DFT results

Within binary-encounter-Bethe (BEB) theory on Hartree-Fock orbitals with an ωB97M-V threshold, gaseous GaH2Br (name: bromodihydridogallium) (remark: not checked against measurements) is found to have a maximum total EI cross section of 7.84 Å² and an electron energy at the ionization cross section maximum of 64 eV. the reaction Ni(Me-amd)2(g) + 2/3 Si3H8(g) → NiSi2(s) + HMe-amd(g) + CH3NCCH2(g) + CH2NH(g) + 8/3 H2(g) (HMe-amd: N,N'-dimethylacetamidine, Me-amd: N,N'-dimethylacetamidinate) was studied in ωB97M(2) with measured sublimation enthalpies and rev-vdW-DF2's formation energy of the solid (remark: the same calculation in ωB97M-V missed its lab check), where its 298 K reaction enthalpy equals 0.56 eV. amorphous Ta75Si25 with one Ta atom replaced by Ag (mean over sites) was studied in r²SCAN (remark: not checked against measurements; a learned potential made the glass), where its energy of substitution with Ag and Ta chemical potentials taken from the bulk elements equals 1.33 eV. the gas-phase dissociative electron attachment e⁻ + GaMe2(nBu) → GaMe(nBu)⁻ + CH3 was studied in B2GP-PLYP-D3(BJ)//ωB97X-D3(BJ) (remark: not checked against measurements), where its 0 K thermochemical limit for the reaction equals 2.17 eV. One N2 molecule in SiOCN glass (H atomic fraction 11%, model stoichiometry Si40O40N18C10H14) (at one cell's lowest site, centred 2.93 Å from the nearest atom of the undisturbed glass, closest contact N to H 2.34 Å) was studied in PBE0-D3(BJ) on r2SCAN+rVV10 geometries (remark: not checked against measurements; the glass is a bond-switching model; for the intact gas, which may also react with the glass), where its energy of solution from the gas phase (negative if energetically favourable) equals -0.33 eV. Within PBEsol on r2SCAN+rVV10 geometries, the 4-formula-unit SrTiO3 perovskite supercell with 1 Hf substituted for Ti ((111) film at +2% biaxial strain, space group P1, pseudocubic axes a ≤ b ≤ c) (remark: not checked against measurements; for one orientation of the dopants) is found to have a site-averaged aa component of the Ti Born effective charge tensor of 6.27 e, a site-averaged b-axis Born effective charge of titanium of 6.34 e, an average dynamical effective charge of titanium in the c direction of 6.03 e, a site-averaged aa component of the O Born effective charge tensor of -2.94 e, a site-averaged b-axis Born effective charge of oxygen of -2.96 e and an average dynamical effective charge of oxygen in the c direction of -2.90 e. Within HSE06 on r2SCAN geometries, an O atom (neighbours Ga at 1.84 Å (which has 3 O), Ga at 1.89 Å (4 O), In at 2.19 Å (5 O); 2.79 Å from the defect) at an O vacancy (charge +1; the missing O was bonded to 1 In, 1 Ga and 2 Zn; nearest metals Ga at 1.8 Å, In at 2.1 Å, Zn at 2.3 Å, Zn at 2.5 Å and In at 3.6 Å) in InGaZnO4 quenched into the amorphous state at 270 K ps⁻¹ (remark: not checked against measurements; a learned potential made the glass; this form is never the stable one in HSE06) is found to have an oxygen-17 isotropic hyperfine coupling (HFC) of -61.8 MHz, a principal ¹⁷O hyperfine coupling constant of smallest magnitude of -53.2 MHz, a ¹⁷O HFC tensor principal value of intermediate magnitude of -53.8 MHz and a largest-magnitude principal component of the oxygen-17 hyperfine interaction of -78.4 MHz. Within LAK on r2SCAN geometries, an O atom (bonded to 3 In and 1 Ga; 3.14 Å from the defect) at interstitial H (charge -1; as a hydroxyl; nearest metals In at 2.4 Å, In at 2.5 Å, In at 2.8 Å, In at 2.9 Å and In at 2.9 Å) in amorphous In-Ga-Zn oxide (In:Ga:Zn = 4:1:1) (remark: such values missed their lab check; a learned potential made the glass; it may ionize in a larger cell; metals trap two of the electrons, and in HSE06 such forms are almost never as stable as charge +1; includes a lasting rearrangement of the glass) is found to have a nuclear quadrupole coupling constant C_Q of ¹⁷O of 2.51 MHz. a substrate-free HfO2 film 2 cation layers thick, cut parallel to the (111) plane of the non-polar Pbcn crystal (indexed on a 4.9 × 5.7 × 5.2 Å cell, bare) was studied in r2SCAN+rVV10 (remark: not checked against measurements), where its cation layer 1–2 spacing (surface layer = 1, avg. of both sides) equals 3.009 Å. the gas-phase dissociation AlMe2(NH3) → AlMe2 + NH3 was studied in B2GP-PLYP-D3(BJ)//ωB97X-D3(BJ) (remark: not checked against measurements), where its bond dissociation energy D_0 equals 0.82 eV. The initial uptake of bis(ethylcyclopentadienyl)ruthenium after the inhibitor bis(dimethylamino)dimethylsilane (100 Pa; a layer with a one-molecule gap in each cell wherever it stays, which leaves SiOCH with none) on bare W(110) versus methylated amorphous SiO2 (a model of SiOCH), with 2.8 Si-CH3 and 1.4 OH per nm² (precursor at 10 Pa) was studied in transition-state theory on rev-vdW-DF2//r2SCAN+rVV10 (no better than guessing on published processes) (remark: this method missed its lab check on sticking probabilities; first steps on ideal surfaces, not a film's selectivity; one patch of a glass that a learned potential made; the slab may have a lower form; this approach missed its lab check on selectivity; uptake on SiOCH may be too high; uptake on W(110) may be too high), where its log10 uptake rate on W(110) minus log10 uptake rate on SiOCH at 250 °C equals 17.8 and its log10 uptake rate on W(110) minus log10 uptake rate on SiOCH at 350 °C equals 15.0. Within transition-state theory on ωB97M-V//PBE0-D3(BJ), the gas-phase reaction Sc(MeCp)3 + H2O → Sc(MeCp)2(OH) + MeCpH (remark: not checked against measurements; the reactants first form a complex; the barrier from the reactants' complex may be much higher) is found to have a log10 of the pseudo-first-order rate constant in s⁻¹ at 100 Pa of co-reactant and 200 °C of 4.0, a log10 of the pseudo-first-order rate constant in s⁻¹ at 100 Pa of co-reactant and 300 °C of 3.8 and a log10 of the pseudo-first-order rate constant in s⁻¹ at 100 Pa of co-reactant and 400 °C of 3.6. Within r2SCAN+rVV10//rev-vdW-DF2, HBr* on Al-terminated Al3Ta(110) (remark: the same calculation in rev-vdW-DF2 missed its lab check on binding energies) is found to have a harmonic Gibbs free energy of adsorption at 10 Pa and 200 °C of 0.68 eV, a harmonic Gibbs free energy of adsorption at 10 Pa and 300 °C of 0.88 eV and a harmonic Gibbs free energy of adsorption at 10 Pa and 400 °C of 1.07 eV. the reaction dmap* → CH3N(CH2)CH2CH(CH3)O* + H* on Ni-terminated δ-Ni2Si(100) (axes b < a < c) (dmap: 1-dimethylamino-2-propoxide) was studied in optB88-vdW//rev-vdW-DF2 (remark: not checked against measurements), where its ΔE_r (each adsorbed species calculated separately) equals 0.51 eV. H in place of one Rh atom in the top plane of the Rh(111) surface (H sits at the side of the vacancy, whose formation is included) was studied in rev-vdW-DF2 (remark: this method missed its lab check on pure metals), where its substitution energy (H taken from gaseous ½ H2, Rh returned to solid Rh) equals 0.88 eV and its segregation energy E_seg with respect to the same type of site at a depth of 4.3 Å (negative if this site is favoured) equals -1.07 eV. Within PBEsol ΔSCF on r2SCAN+rVV10 geometries, a surface Al atom (bonded to 4 N; 1.8 Å below the surface's top heavy atom; one of 12 alike) of AlN(0001), with NH2 on three in four of the top Al atoms and NH3 on the rest (remark: its lab check passed, but had no case like this; the slab has an unscreened polarization field; its calibration, in a metal, may not carry over) is found to have an Al 2p3/2 CEBE (vs. vacuum, calibrated to one measured line) of 76.93 eV. Within r2SCAN+rVV10, XeF2 adsorbed on bare InP(110) (coverage 0.68 per nm², reacted: split into Xe (unbound), F (on P) and F (on In), 2 Xe-F bonds opened) (remark: this method missed its lab check; other products may be lower) is found to have a reactive adsorption energy from the gas (negative if exothermic) of -5.10 eV. Within r²SCAN, Co_Cu at the (101)[010] symmetric tilt grain boundary in θ-CuAl2 (one solute atom per 0.92 nm²) (remark: not checked against measurements; a lower structure of the clean boundary exists) is found to have a Rice-Wang strengthening energy per solute atom (positive = strengthening, negative = embrittling), solute in its most stable site on either fracture surface of 0.23 eV, a ΔW_sep per unit area with the solute on its preferred fracture surface, at the most stable site of 0.04 J/m² and a FS segregation energy of the solute from a substitutional site in bulk CuAl2, minimum-energy site on either fracture surface (negative = bound) of 0.03 eV. Within optB88-vdW//rev-vdW-DF2, N2H4* → NH2NH* + H* on Ru(0001) already carrying 5.9 × 10¹⁴ NH/cm² (1.02 nm² cell) (remark: the same calculation in rev-vdW-DF2 missed its lab check on clean surfaces' barriers; any barrier to entering the layer is left out) is found to have a transition-state level on the energy profile, with the gas-phase reactant as zero of -0.49 eV. CuS2 in Pnnm ((101) top surface, current in that plane and perpendicular to [010], single crystal with fully diffuse surfaces) was studied in r2SCAN + a Boltzmann size-effect model (remark: not checked against measurements; its bulk resistivity comes from a calculation that missed its lab check), where its 295 K resistivity of a 5 nm-thick film equals 29.6 uOhm cm, its 295 K resistivity of a 10 nm-thick film equals 24.5 uOhm cm and its 295 K resistivity of a 20 nm-thick film equals 22.0 uOhm cm. Within DD-PBE0, an interstitial O2 molecule in amorphous In-Ga-Zn oxide (In:Ga:Zn = 1:4:1) (at a site beside a void where it rests at charge 0 as a triplet O2 molecule, with O bonded to Zn at 2.37 Å, and O bonded to Zn at 2.50 Å) (remark: a learned potential made the glass; not checked against measurements, and a related check on crystals missed; one site in one model) is found to have a trap depth E_c − E_t (0/-2) of 1.11 eV, a trap depth E_c − E_t (0/-1) of 1.47 eV and a trap depth E_c − E_t (-1/-2) of 0.76 eV. Within LAK + Boltzmann transport with a constant mean free path, RuAl6 in Cmcm (r2SCAN structure, axes b < a < c) (remark: the same calculation in r2SCAN missed its lab check; so anisotropic that a polycrystal's value can lie far from the mean) is found to have an apparent charge-carrier density from the modulus of the mean Hall constant at 295 K of 2.36 ×10²² cm⁻³ and a Hall-effect mobility at 295 K per nm of carrier mean free path of 1.05 cm2/V·s. wurtzite GaN containing 33.3 at.% yttrium relative to total cations (stress-free, one quasi-random Ga32Y16N48 cell, uniform polarization reversal through the layered hexagonal structure) was studied in LDA (remark: not checked against measurements), where its polarization reversal barrier equals 233.3 meV per formula unit and its energy of the polarization-reversed state with respect to the starting state, for a fixed dopant arrangement equals 0.1 meV per formula unit. Within rev-vdW-DF2, the TiBr4* + Al* -> TiBr3* + AlBr* step on the Al-terminated Al3Ti(110) slab (remark: this method puts whole depositions too far uphill; the program warned about an electronic state) is found to have a ΔE_r (each adsorbed species calculated separately) of -0.03 eV. A surface Ru atom (bonded to H, 6 Al and 4 Ru, and to C of the adsorbate; level with the adsorbate-free surface's top heavy atom) beside reacted Sn(NMe2)4 (split into C6H18N3Sn (on Al and Ru) and C2H6N (on Al and Ru)) on bare RuAl(110) (coverage 1.00 per nm²) was studied in RPBE ΔSCF on r2SCAN+rVV10 geometries (remark: its lab check passed, but had no case like this; its calibration, in a metal, may not carry over; other products may be lower), where its Ru 3d5/2 core-electron binding energy (CEBE) from E_F on a scale anchored to one measured line equals 278.62 eV. the decomposition of adsorbed CH3OH to adsorbed CH2OH and adsorbed H on the silicon-terminated (10-11) face of hexagonal MoSi2 was studied in rev-vdW-DF2 (remark: not checked against measurements; the surface itself rearranges), where its ΔE_r (each adsorbed species calculated separately) equals -0.20 eV. Within PBEsol + non-self-consistent spin-orbit coupling on rescaled r2SCAN geometries, a freestanding 1.15 nm thick membrane with (111) surface orientation, made of columbium (Nb) in Im-3m (12 atomic layers, 300 K, current along [10-1]) (remark: not checked against measurements; functionals differ widely on its moments) is found to have a Sharvin conductance per unit width of 7.91 G₀/nm, a ballistic electrical conductance divided by cross-section area of 0.539 ×10¹⁵ S/m², a ballistic conductance per unit area normalised by its bulk value of 0.282 and a ratio of electrical conductivity to that of the bulk for a common constant relaxation time of 0.109. An O atom (bonded to 2 In and 2 Zn; 3.04 Å from the defect) at an O vacancy holding two H (charge +2; as one H on metal and a hydroxyl; the missing O was bonded to 1 In, 1 Ga and 2 Zn; nearest metals Zn at 1.7 Å, Ga at 2.0 Å, Zn at 2.1 Å, In at 3.0 Å and Ga at 3.4 Å) in amorphous In-Ga-Zn oxide (In:Ga:Zn = 3:1:2) was studied in HSE06 on r2SCAN geometries (remark: such values missed their lab check; a learned potential made the glass; includes a lasting rearrangement of the glass), where its nuclear quadrupole coupling constant C_Q of ¹⁷O equals -1.44 MHz. Within r²SCAN, a freestanding 0.61 nm thick membrane with (110) surface orientation, made of nickel monoaluminide (NiAl) in Pm-3m (3 atomic layers, with 8.6 N atoms/nm² adsorbed in an ordered layer on the top face, 300 K, current along [001]) (remark: not checked against measurements; the adsorbed layer is unstable against desorbing as molecules) is found to have a Sharvin conductance per unit width of 5.30 G₀/nm, a ballistic electrical conductance divided by cross-section area of 0.677 ×10¹⁵ S/m², a ballistic conductance per unit area normalised by its bulk value of 0.685, a ratio of electrical conductivity to that of the bulk for a common constant relaxation time of 0.383 and a ballistic conductance relative to the clean film along the same crystal direction of 0.570. Within r2SCAN + T-matrix and Boltzmann transport, Be on Al's site in zinc-blende AlP in F-43m (charge -1, no free-carrier scattering, 1e20 defects/cm³) (remark: this method missed its lab check on dopants that give free carriers; the defect's scattering is probably a little low) is found to have a mean phonon scattering rate at 1 THz due solely to defect-induced IFC changes of 0.0029 ns⁻¹, a mean phonon scattering rate at 1.5 THz due solely to defect-induced IFC changes of 0.022 ns⁻¹, a mean phonon scattering rate at 2 THz due solely to defect-induced IFC changes of 0.096 ns⁻¹, a mean phonon scattering rate at 3 THz due solely to defect-induced IFC changes of 0.67 ns⁻¹, a mean phonon scattering rate at 4 THz due solely to defect-induced IFC changes of 3.8 ns⁻¹ and a mean phonon scattering rate at 6 THz due solely to defect-induced IFC changes of 4.1 ns⁻¹. Within r2SCAN+rVV10, ZrO2 (polar orthorhombic Pca2₁) doped with Ca on 6.25% of the cation sublattice and charge-balanced by vacancies on 3.12% of O sites (stress-free, one quasi-random Zr30Ca2O62 cell) (remark: not checked against measurements; the polar phase is strongly distorted) is found to have a unit-cell dimension a of 5.221 Å, a lattice parameter b of 5.091 Å and a c-axis lattice constant of 5.134 Å. Within B2GP-PLYP-D3(BJ)//ωB97X-D3(BJ), the gas-phase dissociative ionization e⁻ + In(NEtMe)3 → In(NEtMe)2 + NEtMe⁺ (rearranged) + 2 e⁻ (remark: not checked against measurements) is found to have a 0 K thermochemical limit for the reaction of 7.52 eV.